Calculated properties

formula & case & functional & isotropic ¹⁴N hfcc [MHz] & dipolar hyperfine coupling T of ¹⁴N (A∥ = A_iso + 2T) [MHz] & ¹⁴N NQCC [MHz] & quadrupole asymmetry parameter & atomic spin population (Voronoi partitioning) [electrons] & spin-up minus spin-down s occupation in the atom's PAW sphere [electrons] \\
\hline
beta-N4Si3 & Zn substituting for Si, charge 0, spin 1, about Cs symmetry, nucleus: N with 2 Si at 1.73 Å and 1 Zn at 1.99 Å, 3.05 Å from the atom with the most spin & HSE06 & 11.6 & 17.0 & 4.22 & 0.52 & 0.703 & 0.017 \\